DFT results

Crystal	Symmetry	Functional	Remark	E_mix (ref. YZn and CuZn, both Pm3̄m) [meV/atom]
YCuZn₂	Fm3̄m	PBE	doubtful: the cell and its end members may not have kept one structure	-2.086